Relaxed structures from a DFT study of the reaction Si3H8* → SiH3SiH2* + SiH3* on Si-terminated tetragonal WSi2(112) precovered with 8.0 Cl per nm²

They can include metastable forms and reference structures, such as a clean host or a free molecule. Learned potentials proposed many of the starting structures, and made any amorphous part.

A slab (Cl10Si60W24), relaxed in rev-vdW-DF2 with the first 48 atoms held:
94
Lattice="12.8777 0 0 -3.2607 9.6582 0 0 0 27.5" pbc="T T F"
Si 3.079 3.092 6
Si 9.518 3.092 6
Si -0.154 6.311 6
Si 6.285 6.311 6
Si 3.051 9.531 6
Si 9.49 9.531 6
Si 5.51 2.3 6.67
Si 11.949 2.3 6.67
Si 2.276 5.519 6.67
Si 8.715 5.519 6.67
Si -0.957 8.739 6.67
Si 5.482 8.739 6.67
W 1.479 1.485 7.322
W 7.918 1.485 7.322
W 4.685 4.705 7.322
W 11.124 4.705 7.322
W 1.451 7.924 7.322
W 7.89 7.924 7.322
Si 3.887 0.671 7.973
Si 10.326 0.671 7.973
Si 0.654 3.89 7.973
Si 7.093 3.89 7.973
Si 3.86 7.109 7.973
Si 10.299 7.109 7.973
Si 3.085 3.098 8.643
Si 9.524 3.098 8.643
Si -0.148 6.317 8.643
Si 6.29 6.317 8.643
Si 3.057 9.537 8.643
Si 9.496 9.537 8.643
W 5.493 2.283 9.294
W 11.932 2.283 9.294
W 2.26 5.503 9.294
W 8.699 5.503 9.294
W -0.973 8.722 9.294
W 5.465 8.722 9.294
Si 1.462 1.468 9.946
Si 7.901 1.468 9.946
Si 4.668 4.688 9.946
Si 11.107 4.688 9.946
Si 1.435 7.907 9.946
Si 7.874 7.907 9.946
Si 3.893 0.676 10.616
Si 10.332 0.676 10.616
Si 0.66 3.896 10.616
Si 7.099 3.896 10.616
Si 3.866 7.115 10.616
Si 10.304 7.115 10.616
W 9.469 9.502 11.199
W 3.075 3.079 11.28
W 9.509 3.084 11.269
W -0.164 6.297 11.282
W 6.281 6.31 11.258
W 3.04 9.533 11.26
Si 8.737 5.503 11.844
Si 5.465 8.746 11.866
Si 5.48 2.292 12.025
Si 11.941 2.276 11.998
Si 2.262 5.525 12.014
Si -0.986 8.754 11.983
Si 4.686 4.71 12.7
Si 11.143 4.713 12.738
Si 1.46 7.92 12.701
Si 7.848 7.949 12.716
Si 1.455 1.45 12.792
Si 7.876 1.505 12.759
W 10.317 0.652 13.145
W 3.927 7.186 13.14
W 0.681 3.911 13.216
W 7.155 3.96 13.168
W 10.287 7.149 13.203
W 3.931 0.671 13.257
Si 3.005 3.216 13.822
Si 9.503 3.23 13.818
Si 6.2 6.351 13.826
Si 3.033 9.551 13.835
Si 9.468 9.615 13.779
Si -0.23 6.436 13.851
Si 8.5 5.855 14.271
Si 5.369 8.993 14.479
Si 4.595 2.182 15.139
Si 1.45 5.344 15.101
Si 10.835 1.826 15.184
Cl -0.166 2.867 15.418
Cl 3.216 6.515 15.441
Cl 6.457 3.225 15.497
Si -2.101 7.94 15.504
Cl -0.291 9.264 15.512
Cl 5.337 8.703 16.559
Cl 9.482 9.072 16.759
Cl -1.565 6.529 16.96
Cl 10.198 1.972 17.141
Cl 4.017 2.144 17.131
Cl 1.283 4.944 17.133
